Simulation summary

aluminium nitride, N antisite on the Al site, net magnetization 1 μB (q = -1), 2 μB (q = -2)
functional: HISS
remark: such values missed their lab check
E(q = -1, Req of q = -2) − E(q = -1, Req of q = -1): 1.50 eV

gas-phase reaction SiMe2Cl2 + NH3 → SiMe2Cl(NH2) + HCl
functional: ωB97M(2)//PBE0-D3(BJ)
molar enthalpy of reaction, Δ_rH_m, at 298 K: 36.1 kJ mol⁻¹

molybdenum film growth reaction Mo(C6H6)2(g) + 3 (CH3)3CNH2(g) → Mo(s) + 3 CH3CN(g) + 9 C2H4(g)
functional: ωB97M-V with measured sublimation enthalpies
remark: this method missed its lab check
ΔH_rxn(298 K): 7.56 eV

an isolated pair of neutral Ne and Sb atoms, lowest electronic state found, head-on collision, by centre-of-mass energy
functional: scalar-relativistic Hartree-Fock
remark: not checked against measurements
minimum interatomic separation R_min in a collision at 1 eV: 2.401 Å
minimum interatomic separation R_min in a collision at 3 eV: 1.989 Å
minimum interatomic separation R_min in a collision at 10 eV: 1.533 Å
minimum interatomic separation R_min in a collision at 30 eV: 1.248 Å
minimum interatomic separation R_min in a collision at 100 eV: 0.982 Å
minimum interatomic separation R_min in a collision at 300 eV: 0.735 Å